DFT results

| formula | space group | theory | result |
|---|---|---|---|
| strontium nickel scandium selenide SrNiScSe3 | Cmcm | DFT-r2SCAN | mean atoms-in-molecules (AIM) basin volume for Sr 18.9 Å³; mean atoms-in-molecules (AIM) basin volume for Ni 13.7 Å³; mean atoms-in-molecules (AIM) basin volume for Sc 10.8 Å³; mean atoms-in-molecules (AIM) basin volume for Se 30.5 Å³ |
| Na3OsN3 | Cmcm | DFT-r2SCAN | mean atoms-in-molecules (AIM) basin volume for Na 9.0 Å³; mean atoms-in-molecules (AIM) basin volume for Os 24.1 Å³; mean atoms-in-molecules (AIM) basin volume for N 20.1 Å³ |